Computed values

* abstraction saddle point of the gas-phase reaction WBr₅ + CH₃ → WBr₄ + CH₃Br, triplet pathway: ωB97X-D3(BJ) length of the breaking W–Br bond 2.43 Å, W-Br Mayer bond order (breaking bond) 1.11, length of the developing carbon–bromine bond 2.84 Å, Mayer bond order (MBO) of the C–Br bond being formed 0.14
* thermally activated atomic layer deposition of CoSi on (100)-oriented, Co/Si-terminated CoSi via alternating pulses of Co(tmeda)Cl₂ (first) and SiH₃CH₃ (second), doses: 10 Pa for 2 s then 100 Pa for 10 s, with 5 s purges, tmeda: tetramethylethylenediamine: a mean-field microkinetic model on optB88-vdW//rev-vdW-DF2 (worse than guessing on published processes) (remark: this model missed its lab check; growth from the precursor alone may be false; the precursor already loosens a ligand as it lands; the model has no sink for the precursor's carbon, so any that stays limits growth; some by-products' volatility is assumed; self-limited growth, off the film's composition, with solid C favoured; the amount may depend on the film's assumed reach) net Co growth per cycle at 300 °C 14 atoms/nm², net Si growth per cycle at 300 °C 28 atoms/nm²
* HfSiO₄ on (001)-oriented Si, Si atom (bonded to 3 Si at 2.35 to 2.39 Å; 0.0 Å from the defect's centre; 0.3 Å into the Si from the interface) at a Si dangling bond (backed by three Si) (charge -1; 0.3 Å into the Si from the interface) in a stack: PBEsol ΔSCF on HSE06 geometries (remark: atoms' shifts narrowly missed their lab check; one small model of the interface; the frozen core made Si's shifts 12% too large in test molecules) Si 2p core-level shift relative to the mean binding energy inside defect-free Si -1.21 eV, initial-state Si 2p CLS vs. the mean line of the defect-free Si interior -1.11 eV, final-state component of the Si 2p CLS (vs. defect-free Si interior average) -0.10 eV
* fluorine incorporated in place of oxygen in an amorphous In-Ga-O network (In-to-Ga ratio of 1 to 2), charge +1, as a fluoride ion, with F bonded to Ga at 1.83 Å: DFT (r2SCAN) (remark: a learned potential made the glass) harmonic wavenumber of the highest localised defect vibration (host immobilised) 477 1/cm, QTAIM charge of that F atom -0.78 e
* the reaction cyclo[C(O)CCHCH2CCHCHCH2]* → cyclo[CCCH2CHCHCCH2CH]* + O* on Rh(211): RPBE//rev-vdW-DF2 (remark: not checked against measurements) ΔE_rxn (species adsorbed separately) -0.01 eV
* fluorinated monoclinic HfO2(001), with 7.6 bridging F per nm², after adsorbing 3.8 HF per nm², 1.05 nm² cell: r2SCAN+rVV10 (remark: the starting surface has a lower form) initial mean Bader charge of surface O later bonded to 1 added H -1.22 e, mean atoms-in-molecules (AIM) Bader charge after the modification for surface O having 1 added H in its coordination shell -1.29 e, initial mean bond distance to back-bonded Hf neighbours, intact bonds, for surface O that takes up 1 added H 1.942 Å, mean d(O–Hf) of intact back bonds, post-modification, surface O with 1 added H 2.080 Å
* amorphous In-Zn-O with In:Zn = 1:1, Zn atom (neighbours O at 1.93, 1.94, 2.05 and 2.05 Å; H at 1.87 Å; nearest metal Zn at 2.85 Å; 1.87 Å from the defect) at interstitial H (charge 0; as H on metal; nearest metals Zn at 1.7 Å, Zn at 1.9 Å, Zn at 2.5 Å, Zn at 3.1 Å and Zn at 3.1 Å): DFT (r2SCAN) (remark: a learned potential made the glass; the structure isn't a minimum in HSE06; the isotropic part lacks core polarization; this form is never the stable one in HSE06) ⁶⁷Zn isotropic hf coupling -40.3 MHz, smallest-magnitude principal component of the zinc-67 hyperfine interaction -32.2 MHz, ⁶⁷Zn hyperfine principal value (intermediate in magnitude) -36.5 MHz, principal ⁶⁷Zn HFCC (largest in magnitude) -52.2 MHz
* reaction Ir(Me-amd)(CO)2* + O* → Ir(CO)2* + CH3NC(CH3)(O)NCH3* on Ir(111), Me-amd: N,N'-dimethylacetamidinate: harmonic transition-state theory on r2SCAN+rVV10//rev-vdW-DF2 (remark: the same calculation in rev-vdW-DF2 missed its lab check on barriers; only an estimate, as no saddle converged; further bonds break past the saddle) log10 of the forward rate constant in s⁻¹ at 200 °C, per site at unit coverages -4.4, log10 of the forward rate constant in s⁻¹ at 300 °C, per site at unit coverages -1.7, log10 of the forward rate constant in s⁻¹ at 400 °C, per site at unit coverages 0.2, base-10 logarithm of the per-site reverse rate constant in s⁻¹ at 300 °C and unit coverages 6.7
* gaseous GeCl2(OtBu), name: (tert-butoxo)dichlorogermanium: ωB97M-V without VV10//ωB97X-D3(BJ) (remark: not checked against measurements) mean electronic polarisability at zero frequency 17.2 Å^3
* (010) 180° domain wall in orthorhombic Pca21 Zr₀.₈₇₅Ce₀.₁₂₅O₂, tetragonal pattern flipped at the wall, polar layers unshifted, local structure as in the Pbca phase, one random solid-solution snapshot, N = 168 sites: r2SCAN+rVV10 lattice parameter a of a single domain 5.305 Å, lattice constant b (of a single domain) 5.114 Å, single-domain lattice parameter c 5.139 Å
* attack by H₃PO₄(aq) on the SiON model cluster Si(NH₂)₃-OSiH₃ with rupture of the Si–O bond, 3 additional explicit H₂O, etchant at 1 mol L⁻¹, associative reaction path: ωB97M-V/C-PCM//B3LYP-D4 (remark: this method missed its lab check; probably overstates the barrier, as another protonated group would leave first) ΔG‡ at 25 °C (maximum rise in G from the reactants or any prior on- or off-path minimum) 109.2 kJ mol⁻¹, common logarithm of the transition-state theory (TST) rate per bond per second in 1 molar etchant at 25 °C -6.3
* borosilicate glass with four B to 15 Si (modelled as Si30B8O72), one H2 molecule, at one cell's bottleneck, in a ring of 8 Si and 8 O atoms, centred 2.09 Å from the nearest atom of the undisturbed glass, closest contact H to O 2.41 Å, at the transition state: r2SCAN+rVV10 (remark: the glass is a bond-switching model) net AIM charge on the molecule 0.00 e, molecular bond length d 0.741 Å, largest single-atom displacement of the glass network 0.36 Å, host strain energy 0.14 eV
* H₂O adsorbate on the (0001) surface of α-quartz SiO₂ with a geminal silanol coverage of 9.7 per nm², molecular adsorption, coverage 0.70 nm⁻²: r2SCAN+rVV10 (remark: this method missed its lab check) E_ads (negative for stable adsorption) -0.53 eV
* trisilylamine adsorbed on fluorinated β-Ga2O3(010), with 2.9 terminal F and 8.7 bridging F per nm², molecular adsorption, coverage 0.73 nm⁻²: ωB97M-V//r2SCAN+rVV10 (remark: not checked against measurements; the surface is metastable, as it has a lower form; at best metastable, as a reacted form is lower in r2SCAN+rVV10) E_ads (negative for stable adsorption) -1.23 eV
* [In(NH₂OH)₂(H₂O)₄]3+ in water, octahedral, singlet, ligand bound by 2 O on N, protonated at amine N ×2; ligand, in any protonation state: hydroxylamine: B3LYP-D4/C-PCM with no outer waters highest harmonic vibrational frequency 3802 1/cm
* Cl-capped (001) face of silicon with 2×1 periodicity, band of the antisymmetric Si-Cl stretch of Cl bonded to Si (2 modes per cell) at the reacting site after the step SiCl2(g) + Cl* → SiCl3* (at a surface Si atom), in-plane cell area of 2.4 nm²: r2SCAN+rVV10 (remark: not checked against measurements; this method's intensities are noisy on Si and Ge, and weak ones by twofold or more; the product may have lower forms) absolute IR intensity A per cell (E-field perpendicular to the surface) 31 km/mol
* CH₃CH(CH₃)OH adsorbed on the W (110) facet: rev-vdW-DF2 (remark: this method missed its lab check) adsorption energy (negative values indicate binding) -1.04 eV, formation energy referenced to gas-phase CH₄, H₂O and H₂ 1.09 eV
* clean Ru(0001), reaction [C5H14NSi]* + AlMe3 → Me* + [C5H14NSi]AlMe2* (AlMe3 = trimethylaluminium) at a full inhibitor layer of (dimethylamino)trimethylsilane (bound by SiMe3(NMe2) → SiC5H14N* + ½ H2; 1.9 per nm²), A = 1.57 nm² per cell: r2SCAN+rVV10 (remark: an unconfirmed saddle) Bader charge on the reacting Ru atom in the transition state 0.11 e, Bader charge on the reacting N atom in the transition state -1.59 e, Bader charge on the reacting Al atom in the transition state 2.35 e, Bader charge on the reacting C atom in the transition state -0.27 e
* Tm-substituted m-phase Hf₀.₅Zr₀.₅O₂ (P21/c) with a Tm cation fraction of 18.8% and a compensating O-vacancy fraction of 4.69%, fully relaxed, single Hf₁₃Zr₁₃Tm₆O₆₁ SQS: DFT (r2SCAN) mean strain-clamped static permittivity, electronic plus ionic 17.7, smallest principal component of the clamped static dielectric tensor 15.7, intermediate principal static dielectric constant (strain-clamped) 18.3, highest principal static relative permittivity at constant strain 19.3
* ruthenium monoaluminide (Pm3̄m), Ni substituting for Al at the (110) antiphase boundary, displacement vector 1/2[11̄1], after lateral displacement from the ideal structure: DFT (r2SCAN) (remark: not checked against measurements) ΔE_seg (site adjacent to the fault plane, nearest position, negative = segregation favored) -0.207 eV
* β-trisilicon tetranitride, (Vac_N–Al_Si) defect complex, charge +1, spin 1/2, on the N site with 3 Si at a mean 1.73 Å, about Cs symmetry, nucleus: N with 3 Si at 1.69 to 1.76 Å, 1.69 Å from the atom with the most spin, mean of 2 alike, the higher in isotropic coupling's size of 2 such: r2SCAN on HSE06 geometries (remark: this charge is never the stable one) quadrupolar coupling constant C_Q for nitrogen-14 -2.17 MHz, local spin population from Voronoi analysis 0.031 electrons
* Si-Si bond oxidation by peracetic acid in water (Si cluster model SiH₂(OH)-Si(SiH₃)₃), 3 extra explicit H2O, [etchant] = 1 M, multistep oxidation pathway: ωB97M-V/SMD//B3LYP-D4 (remark: this method missed its lab check; the change with temperature is unreliable) maximum Gibbs energy rise from the reactants or any minimum to a later transition state at 80 °C 89.6 kJ mol⁻¹, common logarithm of the transition-state theory (TST) rate per bond per second in 1 molar etchant at 80 °C -0.4
* hydrogenated amorphous silicon carbonitride (SiCN:H) with 39% H (modelled as Si36N22C28H54), reaction Si-C + NH3 → Si-NH2 + H-C of one molecule with one Si-C bond, at one 1.85 Å bond picked as typical, with the attacked Si bonded to 1 H, 1 N and 2 C, and the leaving C to 1 H and 3 Si at angles of 106°, 110° and 116° to the bond, at the transition state: r2SCAN+rVV10 (remark: the glass is a bond-switching model; other bonds change too) partial charge of the attacked silicon from Bader analysis 2.93 e, Bader effective charge of the departing C atom -1.94 e, atoms-in-molecules (AIM) net charge of the molecule's nitrogen -1.48 e, Bader charge on the transferred H atom 0.30 e
* O-vacancy defect in a-In-Ga-Zn-O of metal composition In:Ga:Zn = 1:3:2 (atomic), averaged over O sites with 2 Ga + 1 Zn neighbours: DFT (r2SCAN) (remark: a learned potential made the glass; not checked against measurements) ΔE vs the average O site for the +2 charge state 0.18 eV